Crystal & Space group & Case & Method & Remark & Result \\
\hline
tetragonal Sc$_{5}$GeS$_{4}$ & I4/m, #87 & - & r2SCAN meta-GGA & - & current spin polarization (I$_{maj}$ − I$_{min}$)/(I$_{maj}$ + I$_{min}$) 0.00 %; minimum plasma frequency over all directions 4.48 eV; maximum directional plasma frequency ω$_{p}$,max 5.14 eV; product of bulk resistivity and electron mean free path 14.1 10⁻¹⁶ Ω m²; resistivity times electron mean free path along the axis where the product is smallest 12.0 10⁻¹⁶ Ω m²; resistivity times electron mean free path along the axis where the product is largest 15.4 10⁻¹⁶ Ω m² \\
tetragonal Ag$_{2}$Cu$_{2}$TiS$_{4}$ & I$\bar{4}$2m, #121 & - & r²SCAN+rVV10 & - & net magnetization 0.00 μB/atom \\
tetragonal CuAl$_{3}$P$_{2}$Se$_{2}$ & P$\bar{4}$m2, #115 & (001) slab & r2SCAN meta-GGA & - & specific surface energy 0.34 J/m² \\
orthorhombic Hf$_{2}$NbIn & Cmcm, #63 & (221) slab & r2SCAN meta-GGA & - & specific surface energy 1.83 J/m² \\
rhombohedral Sb$_{2}$TeS$_{2}$ & R3m, #160 & - & r²SCAN+rVV10 & - & static ε$_{r}$ 217.5 \\
FePO$_{4}$-II & - & - & r²SCAN+U & without LO-TO splitting & highest-frequency Γ mode without LO–TO splitting 1140 1/cm \\
PtSO4 & C2/c & - & r2SCAN meta-GGA & - & shear modulus G 13 GPa; E 32 GPa \\
orthorhombic NbSe$_{5}$ & Cmcm, #63 & - & r²SCAN, intrinsic part, bands filled at 300 K & - & unconventional spin Hall conductivity (r²SCAN, spin polarisation along the spin flow) 20 ħ/e S/cm; spin-Hall conductivity (SHC) at the r²SCAN level 0 ħ/e S/cm \\
orthorhombic Ba$_{2}$U$_{2}$O$_{7}$ & Imma, #74 & - & r2SCAN meta-GGA & - & bulk modulus 112 GPa \\
In5Se8 & F-43m & - & r²SCAN+rVV10 & - & density 5.77 g/cm^3; decomposition energy (negative if stable) 62 meV/atom; energy of cohesion 3.27 eV/atom; electronic density of states at the Fermi level N(E$_{F}$) 0.80 per eV per atom \\
cubic Cu$_{3}$TaTe$_{4}$ & P$\bar{4}$3m, #215 & - & r2SCAN meta-GGA & - & enthalpy of formation -0.33 eV/atom \\
Sc2C & P-3m1 & - & r²SCAN+D4 & - & net magnetization 0.00 μB/atom \\